Computed values

(101) surface of α-cristobalite SiO$_2$ with 4.9 Q³ silanols per nm², reaction O-SiH3* + MeOH → O-SiH2(OMe)* + H2 (co-reactant's ligand exchange; following O-H* + SiH3(NiPr2) → O-SiH3* + HNiPr2; the grafted Si is bonded to one O of the surface), 1.63 nm² surface cell; transition-state theory on rev-vdW-DF2//r2SCAN+rVV10 (remark: r2SCAN+rVV10 missed its lab check on barriers; a higher saddle may lie on the way); log10 surface reaction rate constant (s⁻¹, from the adsorbed state, 300 °C): -0.5; log10 surface reaction rate constant (s⁻¹, from the adsorbed state, 400 °C): 1.1